Calculated properties

Calculations on the bismuth cobalt chromium oxide Bi2CoCrO6 (R3, #146) with r2SCAN+U yield a heat of formation of -1.53 eV atom⁻¹.
With HSE06, we obtain for SnGeTe2 (R3m, #160) a calculated Eg (direct) of 0.87 eV.
With r²SCAN, we obtain for the scandium rhodium nitride Sc2RhN (I4mm, #107) a heat of formation of -1.53 eV atom⁻¹.
With r²SCAN, we obtain for V2RhIr intermetallic (Amm2, #38) (remark: the magnetic order is undecided) a highest magnetic moment on any atom of 0.37 μ_B, a net magnetization of 0.00 T, a magnitude of the spin polarization at the Fermi level of 0.00 % and an energy change from FM to the most stable non-FM ordering of -2 meV per magnetic atom.